Simulation summary

Within r2SCAN, the point defect Zn_Pt in Cu3Au-type PtCu3 (1 in 8) is found to have a substitution energy of 0.1 eV. Within PBE, Ca2PtZn (space group Amm2) is found to have a volume of 25 Å³ per atom. The point defect O_N (site 3 of 3) in Hf4Nb2CN5 (space group P-3m1) (20% O) was studied in LDA, where its density of states within about 0.4 eV of the Fermi level equals 0.283 states/eV per atom. Experimentally, InS (Pnnm) has a formation enthalpy of -138.1 kJ/mol (298.15 K). Within MACE-MPA-0+D3(BJ) (machine-learned potential), orthorhombic InS (space group Pnnm) is found to have an energy of formation of -0.6 eV per atom.